Calculated properties

Compound	Space group	System	Functional	Remark	Result
rutile TiO2 supercell (8 formula units) with 5 Ge substituting for Ti	-	one quasi-random cell, stress-free, space group Immm	r²SCAN+rVV10	not checked against measurements	average bond length d_av of Ge 1.899 Å; shortest Ge bond length 1.872 Å; ECoN(Ge) 6; maximum germanium offset with respect to its site in the ideal structure 0.04 Å; average bond length d_av of Ti 1.940 Å; shortest Ti bond length 1.912 Å
orthorhombic La-Pd-Zn compound La3Pd4Zn4	#71	r2SCAN structure, axes a < b < c	r²SCAN + spin-orbit coupling	-	areal ballistic conductance for transport normal to the (111) plane 0.479 ×10¹⁵ S/m²
amorphous In-Zn oxide (In:Zn = 5:1)	-	In atom (bonded to 6 O; 2.73 Å from the defect) at interstitial H (charge -1; as a hydroxyl; nearest metals In at 2.6 Å, In at 2.7 Å, In at 2.8 Å, In at 2.9 Å and In at 2.9 Å)	DFT-r2SCAN	such values missed their lab check, which had only other elements; a learned potential made the glass; it may ionize in a larger cell; metals trap two of the electrons, and in HSE06 such forms are almost never as stable as charge +1; includes a lasting rearrangement of the glass	C_Q(¹¹⁵In) -341 MHz; electric field gradient asymmetry parameter 0.82
amorphous HfO2 with 6.7 OH/nm²	-	reaction O-H* + HfCp(NMe2)3 → O-Hf(C5H5)(NMe2)2* + HNMe2 (HfCp(NMe2)3 = (cyclopentadienyl)tris(dimethylamido)hafnium) at a full inhibitor layer of acetic acid (bound by AcOH + OH* → C2H3O2* + H2O; 6.7 per nm²), less one molecule per cell,, 1.19 nm² cell	optB88-vdW//r²SCAN+rVV10	not checked against measurements; a surface atom is drawn up, over an unknown barrier; one patch of a glass that a learned potential made; other bonds change too; the separated products may be too high	E(separated products) − E(separated reactants) -0.39 eV
Si30B8O72 glass (a borosilicate with cation ratio B:Si = 4:15)	-	reaction Si-O + H2O → Si-OH + H-O of one molecule with one Si-O bond, at one 1.62 Å bond picked as typical, with the attacked Si bonded to 4 O, and the leaving O to 2 Si at an angle of 136° to the bond	PBE0-D3(BJ) on r²SCAN+rVV10 geometries	the glass is a bond-switching model	computed supercell bandgap at the Γ point prior to insertion of the molecule 8.25 eV; computed Γ-point band gap of the supercell in the pre-reaction complex 7.63 eV; computed Γ–Γ gap of the periodic cell in the product configuration 8.27 eV
HfSiO4	I41/amd	interstitial H, charge -1, C2h symmetry, local vibrational mode: the highest of 2	DFT-r2SCAN	-	mode kinetic energy fraction on the defect H 0.97; vibration angle of the defect's H atom with respect to the c-axis 60 °
2H-MoS2	P63/mmc	Nb on Mo's site next to interstitial H, 2H polytype, at the measured lattice, charge 0, Cs symmetry, atom: the defect's H, with 1 S as neighbours	DFT-r2SCAN	the structure may be metastable in r2SCAN	Einstein frequency along the stiffest axis (all other atoms fixed) 2454 cm⁻¹; Einstein wavenumber along the intermediate principal axis (all other atoms fixed) 502 cm⁻¹; lowest principal Einstein frequency of the atom with the rest of the lattice held fixed 436 cm⁻¹
Ta at the Σ9 (221)[1-10] symmetric tilt grain boundary in fcc Cu	-	substituting for Cu, 2.61 solute atoms per nm²	PBEsol + Landauer transport	the same calculation in r2SCAN missed its lab check on pure metals' clean boundaries; may not be converged	impurity-induced excess boundary resistance (resistance × area) 0.533 fΩ m²; specific resistance 0.780 fΩ m²; mean electron reflection probability 47.1 %; Landauer G/A 0.6039 ×10¹⁵ S/m²